Computed values

| crystal | symmetry | system | method | result |
|---|---|---|---|---|
| C₂₆H₂₀Eu₂N₄O₁₈ | P-1 | 151Eu Mössbauer resonance | r²SCAN+rVV10 | δ(Eu) relative to EuF₃ 0.5 mm/s |
| AuCu₂Y₄Sb₈ | I-42m | - | r2SCAN | mean interband ε″ (800–2500 nm) 19 |
| SnAu₃P₇ | P2₁/m | - | r2SCAN | effective mass of electrons at an angle of 5° to the normal of the ab plane 0.14 mₑ; electron effective mass along b 0.31 mₑ; electron effective mass m_e* at 5° from a 2.7 mₑ |
| Sc6BiAs3P2 | C2/m | - | r2SCAN | imaginary dielectric function ε_2 (interband only) at 3 eV 13; imaginary dielectric function ε_2 (interband only) at 5 eV 8.1 |
| Cu₂AgF₈ | I222 | - | r2SCAN | Cu–F nearest-neighbor distance 1.76 Å; Ag–F nearest-neighbor distance 2.17 Å |
| FeAlO₅P | P2₁/c | - | HSE06 | theoretical energy gap 3.94 eV |
| In₂ZnCa | Cmcm | - | r2SCAN | average volume per atom 23.6 Å3/atom |
| UCs₂F₆ | P-3m1 | - | r²SCAN+U | Cs 5p orbital occupancy per atom 5.9; occupied Cs 5p band center relative to the valence band maximum -8.23 eV; U 6d orbital occupancy per atom 1.2; occupied U 6d band center relative to the valence band maximum -5.77 eV; U 5f orbital occupancy per atom 2.7; occupied U 5f band center relative to the valence band maximum -1.42 eV |